Simulation summary

Compound & Space group & Functional & Result \\
\hline
BiPaV2O8 (bismuth protactinium vanadium oxide) & I-4m2 & r2SCAN meta-GGA & Bi 6s partial density of states at the Fermi level per eV per Bi atom 0.002; Bi 6p partial density of states at the Fermi level per eV per Bi atom 0.036; Pa 6d partial density of states at the Fermi level per eV per Pa atom 0.013; Pa 5f partial density of states at the Fermi level per eV per Pa atom 0.25; V 3d partial density of states at the Fermi level per eV per V atom 0.41; O 2p partial density of states at the Fermi level per eV per O atom 0.029 \\
Ni-Ir-Pt compound NiIrPt2 & R3m & r2SCAN meta-GGA & largest sphere-integrated spin magnetisation 0.87 μ_B \\
LaOSe & I4/mmm & r2SCAN meta-GGA & volume 22 Å³/atom \\
Y4CuZn3 & P4/mmm & r2SCAN meta-GGA & Y 4d PDOS per atom integrated over occupied states 2.4; band center ε_4d − EF of occupied Y states -1.81 eV; Cu 3d PDOS per atom integrated over occupied states 9.7; band center ε_3d − EF of occupied Cu states -3.14 eV; Zn 3d PDOS per atom integrated over occupied states 9.9; band center ε_3d − EF of occupied Zn states -7.22 eV \\